First-principles data

Within r2SCAN+rVV10, a tetragonal Ni3P (110)/fcc Ni (111) stack is found to have a work of separation of 3.50 J/m², a shortest distance across the interface of 2.26 Å and a contact potential difference Φ(film) − Φ(substrate) of -0.09 eV.
Within r2SCAN+rVV10, Sn (100) deposited on LaB6 (111) (calcium hexaboride type) is found to have a work of separation of 0.97 J/m², a work of adhesion (capped at twice the metal surface energy) of 0.97 J/m², an equilibrium wetting angle θeq of 50 deg and an interfacial distance of 2.39 Å.
Ni (001) deposited on GaPO4 (01−12) (berlinite type) was studied in r2SCAN+rVV10 (remark: this method failed a lab check: a work of adhesion's change between two substrates), where its work of separation equals 1.17 J/m², its work of adhesion (capped at twice the metal surface energy) equals 1.17 J/m² and its equilibrium wetting angle θeq equals 127 deg.
Within r2SCAN+rVV10, a cubic SrTiO3 (100)/orthorhombic OsAs2 (101) stack is found to have a work of separation of 1.13 J/m², a shortest distance across the interface of 1.90 Å and a dipole-induced potential shift at the interface of -0.78 eV.
Within r2SCAN+rVV10, Imma Ca3GeO(001) on Pm-3m RbHgF3(110) is found to have a work of separation of 3.08 J/m², a shortest distance across the interface of 2.15 Å and a dipole-induced potential shift at the interface of -3.07 eV.
a hexagonal YSi2 (10-10)/tetragonal ZnSnP2 (100) stack was studied in r2SCAN+rVV10 (remark: this method failed a lab check: work of separation), where its work of separation equals 1.49 J/m².
Pnma GeS(100) on C2/m Al2O3(100) was studied in r2SCAN+rVV10, where its work of separation equals 0.41 J/m², its shortest distance across the interface equals 3.00 Å and its dipole-induced potential shift at the interface equals -0.09 eV.
Pbam Bi2Al4O9(001) on Pnma LaAsTe(001) was studied in r2SCAN+rVV10, where its work of separation equals 1.06 J/m², its shortest distance across the interface equals 2.30 Å and its dipole-induced potential shift at the interface equals -0.71 eV.
Cu (001) deposited on TaN (10−10) (tungsten carbide structure) was studied in r2SCAN+rVV10, where its work of separation equals 2.11 J/m², its work of adhesion (capped at twice the metal surface energy) equals 2.11 J/m², its equilibrium wetting angle θeq equals 88 deg and its interfacial distance equals 1.90 Å.
Within r2SCAN+rVV10, an orthorhombic Ru2Si (010)/B2 NdHg (110) stack is found to have a work of separation of 3.13 J/m², a shortest distance across the interface of 2.61 Å and a contact potential difference Φ(film) − Φ(substrate) of 1.37 eV.
Within r2SCAN+rVV10, Pm-3m ScAl3(100) on P-3m1 SrMg2Sb2(0001) (remark: this method failed a lab check: work of separation) is found to have a work of separation of 1.23 J/m².
Within r2SCAN+rVV10, Fdd2 Ag2O3(110) on P-421m AgYTe2(101) is found to have a work of separation of 3.80 J/m², a shortest distance across the interface of 1.89 Å and a dipole-induced potential shift at the interface of 1.34 eV.
Within r2SCAN+rVV10, an orthorhombic Te2SO7 (010)/TiO2 (100) [P4_2/mnm] stack is found to have a work of separation of 0.32 J/m², a shortest distance across the interface of 2.22 Å and a dipole-induced potential shift at the interface of -1.08 eV.
Within r2SCAN+rVV10, R-3 La4Ti3O12(0001) on Fm-3m PbTe(111) is found to have a work of separation of 0.74 J/m², a shortest distance across the interface of 2.37 Å and a dipole-induced potential shift at the interface of -1.25 eV.
an orthorhombic LaGaO3 (001)/tetragonal Cu2HgGeS4 (110) stack was studied in r2SCAN+rVV10, where its work of separation equals 0.80 J/m², its shortest distance across the interface equals 1.90 Å and its dipole-induced potential shift at the interface equals -0.05 eV.
Within r2SCAN+rVV10, a NiAs-type RhTe (10-10)/cubic KMgF3 (110) stack (remark: this method failed a lab check: work of separation) is found to have a work of separation of 0.37 J/m².